crystal	system	functional	remark	⁶⁹Ga isotropic hyperfine coupling [MHz]	axial hyperfine coupling constant b of ⁶⁹Ga (with A∥ = a + 2b) [MHz]
monoclinic Ga2O3	C_O–Ge_Ga center, charge 0, spin 1/2, on the Ga site with 4 O at a mean 1.84 Å and the O site with 3 Ga at a mean 1.87 Å, about C1 symmetry, nucleus: Ga with 3 O at 1.85 to 1.90 Å and 1 C at 1.89 Å, 1.89 Å from the atom with the most spin	PBEsol on HSE06 geometries	the isotropic part lacks core polarization	-154	5.30